r2SCAN+rVV10 gives the band of the O-H stretch of weakly hydrogen-bonded OH bonded to Si (one mode per cell) at the reacting site before the step O-Ru(C5H5)* + H2O + H2O → O-Ru(OH)* + CpH + H2O (earlier: RuCp2 binds at O-H and loses Cp as CpH) on α-cristobalite SiO2(101) with 4.9 single silanols per nm² (1.6 nm² cell) (remark: not checked against measurements) an infrared intensity per cell for polarization perpendicular to the surface of 11 km/mol.
GGA-PBEsol gives the band of the antisymmetric C-H stretch of CH3 bonded to C (6 modes per cell) at the reacting site before the step O-H* + O-SiH2(NHtBu)* → (O)2SiH2* + tBuNH2 (earlier: SiH2(NHtBu)2 binds at O-H and loses NHtBu as tBuNH2) on a-InGaZnO4 surface at a coverage of 6.9 OH/nm² (lateral cell size 1.2 nm²) (remark: not checked against measurements; one small patch, and a learned potential made the glass) an infrared intensity per cell for polarization perpendicular to the surface of 30 km/mol.
r2SCAN+rVV10 gives the band of the skeletal bend at N bonded to two C and Si (mixed with the motion of the slab's own bonds; skeletal bend at Si bonded to N and three Si; the lower in wavenumber of 2 such; one mode per cell) at the reacting site after the step Hf(NEtMe)4 → Hf(NEtMe)3* + NEtMe* on pristine Si(100) in the p(2×2) asymmetric-dimer structure (lateral cell size 1.2 nm²) (remark: not checked against measurements; the product may have lower forms; less sure, as it couples to atoms that were held) an infrared intensity per cell for polarization perpendicular to the surface of 0.4 km/mol.
rev-vdW-DF2 gives the band of the Si-F stretch of F bonded to Si (the higher in wavenumber of 2 such; one mode per cell) at the reacting site before the step F* + SiF3* → SiF4 (earlier: SiF4 dissociates at its bond to F) on bare Ru(0001) surface (lateral cell size 1.0 nm²) (remark: not checked against measurements) an infrared intensity per cell for polarization perpendicular to the surface of 69 km/mol.